| compound | space group | method | result |
|---|---|---|---|
| Hf6N2O | P-31m | HISS | density of states within about 0.4 eV of the Fermi energy 0.456 states/eV per atom |
| Y2CrN | C2/m | PBEsol | density of states within about 0.4 eV of the Fermi energy 0.795 states/eV per atom; spin polarisation of the electronic states near the Fermi level -3.50 %; largest atomic spin magnetic moment 3.548 Bohr magnetons |